Calculated properties

hafnium nitride (#225), Sb impurity, rich limits from the elemental reference phases or the onset of spontaneous vacancy formation, neglecting secondary compound phases; PBEsol on r²SCAN geometries (remark: not checked against measurements); equilibrium E_a for interstitial diffusion from the ground-state site, Hf-rich 9.50 eV; equilibrium E_a for interstitial diffusion from the ground-state site, N-rich 11.37 eV
pentatitanium trisilicide (#193), Ir impurity, rich limits from the elemental reference phases or the onset of spontaneous vacancy formation, neglecting secondary compound phases; optB86b-vdW on r²SCAN geometries (remark: not checked against measurements; this route is in doubt); equilibrium E_a for interstitial diffusion from the ground-state site, Ti-rich 2.12 eV; equilibrium E_a for interstitial diffusion from the ground-state site, Si-rich 2.04 eV
zirconium nitride (#225), Cd impurity, rich limits from the elemental reference phases or the onset of spontaneous vacancy formation, neglecting secondary compound phases; RPBE on r²SCAN geometries (remark: not checked against measurements); equilibrium E_a for interstitial diffusion from the ground-state site, Zr-rich 9.10 eV; equilibrium E_a for interstitial diffusion from the ground-state site, N-rich 11.07 eV
MoC (P-6m2), dissolved Pt, rich limits set by the pure elements or spontaneous vacancies, ignoring other compounds; r2SCAN (remark: not checked against measurements); equilibrium E_a for interstitial diffusion from the ground-state site, Mo-rich 8.68 eV; equilibrium E_a for interstitial diffusion from the ground-state site, C-rich 9.11 eV
tantalum nitride (#189), Fe impurity, rich limits from the elemental reference phases or the onset of spontaneous vacancy formation, neglecting secondary compound phases; RPBE on r²SCAN geometries (remark: not checked against measurements; may not be converged with the cell's size; this route is in doubt); equilibrium E_a for interstitial diffusion from the ground-state site, Ta-rich 5.17 eV; equilibrium E_a for interstitial diffusion from the ground-state site, N-rich 7.14 eV
divanadium nitride (#162), Zn impurity, rich limits from the elemental reference phases or the onset of spontaneous vacancy formation, neglecting secondary compound phases; RPBE on r²SCAN geometries (remark: not checked against measurements); equilibrium E_a for interstitial diffusion from the ground-state site, V-rich 3.90 eV; equilibrium E_a for interstitial diffusion from the ground-state site, N-rich 5.18 eV
titanium nitride (#225), Re impurity, rich limits from the elemental reference phases or the onset of spontaneous vacancy formation, neglecting secondary compound phases; PBEsol on r²SCAN geometries (remark: not checked against measurements); equilibrium E_a for interstitial diffusion from the ground-state site, Ti-rich 8.91 eV; equilibrium E_a for interstitial diffusion from the ground-state site, N-rich 11.45 eV
tantalum hemicarbide (#164), Pt impurity, rich limits from the elemental reference phases or the onset of spontaneous vacancy formation, neglecting secondary compound phases; PBEsol on r²SCAN geometries (remark: not checked against measurements; this route is in doubt); equilibrium E_a for interstitial diffusion from the ground-state site, Ta-rich 6.47 eV; equilibrium E_a for interstitial diffusion from the ground-state site, C-rich 7.47 eV
palladium silicide (#189), In impurity, rich limits from the elemental reference phases or the onset of spontaneous vacancy formation, neglecting secondary compound phases; PBEsol on r²SCAN geometries (remark: not checked against measurements); equilibrium E_a for interstitial diffusion from the ground-state site, Pd-rich 5.01 eV; equilibrium E_a for interstitial diffusion from the ground-state site, Si-rich 3.46 eV
Ti2N (P42/mnm), dissolved V, rich limits set by the pure elements or spontaneous vacancies, ignoring other compounds; PBEsol on r²SCAN geometries (remark: not checked against measurements); equilibrium E_a for interstitial diffusion from the ground-state site, Ti-rich 4.21 eV; equilibrium E_a for interstitial diffusion from the ground-state site, N-rich 6.42 eV
zirconium diboride (#191), Ta impurity, rich limits from the elemental reference phases or the onset of spontaneous vacancy formation, neglecting secondary compound phases; optB86b-vdW on r²SCAN geometries (remark: not checked against measurements; may not be converged with the cell's size; this route is in doubt); equilibrium E_a for interstitial diffusion from the ground-state site, Zr-rich 13.74 eV; equilibrium E_a for interstitial diffusion from the ground-state site, B-rich 16.90 eV
tungsten mononitride (#221), Hf impurity, rich limits from the elemental reference phases or the onset of spontaneous vacancy formation, neglecting secondary compound phases; optB86b-vdW on r²SCAN geometries (remark: not checked against measurements; this route is in doubt); equilibrium E_a for interstitial diffusion from the ground-state site, W-rich 6.17 eV; equilibrium E_a for interstitial diffusion from the ground-state site, N-rich 6.72 eV
titanium diboride (#191), Cr impurity, rich limits from the elemental reference phases or the onset of spontaneous vacancy formation, neglecting secondary compound phases; r2SCAN (remark: not checked against measurements; may not be converged with the cell's size; this route is in doubt); equilibrium E_a for interstitial diffusion from the ground-state site, Ti-rich 7.51 eV; equilibrium E_a for interstitial diffusion from the ground-state site, B-rich 10.87 eV
trinickel silicide (#221), Al impurity, rich limits from the elemental reference phases or the onset of spontaneous vacancy formation, neglecting secondary compound phases; optB86b-vdW on r²SCAN geometries (remark: not checked against measurements; a lower, disordered structure isn't counted; this route is in doubt); equilibrium E_a for interstitial diffusion from the ground-state site, Ni-rich 5.41 eV; equilibrium E_a for interstitial diffusion from the ground-state site, Si-rich 4.68 eV
Ni2Si (Pnma), dissolved Ru, rich limits set by the pure elements or spontaneous vacancies, ignoring other compounds; PBEsol on r²SCAN geometries (remark: not checked against measurements); equilibrium E_a for interstitial diffusion from the ground-state site, Ni-rich 4.96 eV; equilibrium E_a for interstitial diffusion from the ground-state site, Si-rich 5.90 eV
hafnium (#194), Si impurity; optB86b-vdW on r²SCAN geometries (remark: the same calculation in r2SCAN missed its lab check); equilibrium E_a for interstitial diffusion, from the ground-state site 2.48 eV
Ta4N5 (#87), Be impurity, rich limits from the elemental reference phases or the onset of spontaneous vacancy formation, neglecting secondary compound phases; PBEsol on r²SCAN geometries (remark: not checked against measurements; this route is in doubt); equilibrium E_a for interstitial diffusion from the ground-state site, Ta-rich 4.96 eV; equilibrium E_a for interstitial diffusion from the ground-state site, N-rich 6.63 eV
ditungsten carbide (#162), Zn impurity, rich limits from the elemental reference phases or the onset of spontaneous vacancy formation, neglecting secondary compound phases; RPBE on r²SCAN geometries (remark: not checked against measurements); equilibrium E_a for interstitial diffusion from the ground-state site, W-rich 4.63 eV; equilibrium E_a for interstitial diffusion from the ground-state site, C-rich 4.68 eV
titanium disilicide (#63), W impurity, rich limits from the elemental reference phases or the onset of spontaneous vacancy formation, neglecting secondary compound phases; RPBE on r²SCAN geometries (remark: not checked against measurements); equilibrium E_a for interstitial diffusion from the ground-state site, Ti-rich 5.09 eV; equilibrium E_a for interstitial diffusion from the ground-state site, Si-rich 5.90 eV
tantalum carbide (#225), Re impurity, rich limits from the elemental reference phases or the onset of spontaneous vacancy formation, neglecting secondary compound phases; r2SCAN (remark: not checked against measurements); equilibrium E_a for interstitial diffusion from the ground-state site, Ta-rich 9.49 eV; equilibrium E_a for interstitial diffusion from the ground-state site, C-rich 10.12 eV
tungsten disilicide (#139), Fe impurity, rich limits from the elemental reference phases or the onset of spontaneous vacancy formation, neglecting secondary compound phases; RPBE on r²SCAN geometries (remark: not checked against measurements; may not be converged with the cell's size; this route is in doubt); equilibrium E_a for interstitial diffusion from the ground-state site, W-rich 5.13 eV; equilibrium E_a for interstitial diffusion from the ground-state site, Si-rich 6.04 eV
niobium disilicide (#180), Cd impurity, rich limits from the elemental reference phases or the onset of spontaneous vacancy formation, neglecting secondary compound phases; optB86b-vdW on r²SCAN geometries (remark: not checked against measurements); equilibrium E_a for interstitial diffusion from the ground-state site, Nb-rich 5.02 eV; equilibrium E_a for interstitial diffusion from the ground-state site, Si-rich 4.22 eV
vanadium nitride (#187), Si impurity, rich limits from the elemental reference phases or the onset of spontaneous vacancy formation, neglecting secondary compound phases; r2SCAN (remark: not checked against measurements); equilibrium E_a for interstitial diffusion from the ground-state site, V-rich 6.68 eV; equilibrium E_a for interstitial diffusion from the ground-state site, N-rich 9.39 eV
tungsten carbide (#187), Re impurity, rich limits from the elemental reference phases or the onset of spontaneous vacancy formation, neglecting secondary compound phases; r2SCAN (remark: not checked against measurements); equilibrium E_a for interstitial diffusion from the ground-state site, W-rich 13.43 eV; equilibrium E_a for interstitial diffusion from the ground-state site, C-rich 13.89 eV
molybdenum mononitride (#62), Zn impurity, rich limits from the elemental reference phases or the onset of spontaneous vacancy formation, neglecting secondary compound phases; optB86b-vdW on r²SCAN geometries (remark: not checked against measurements; the perfect host can distort, which makes this less sure; this route is in doubt); equilibrium E_a for interstitial diffusion from the ground-state site, Mo-rich 7.47 eV; equilibrium E_a for interstitial diffusion from the ground-state site, N-rich 8.54 eV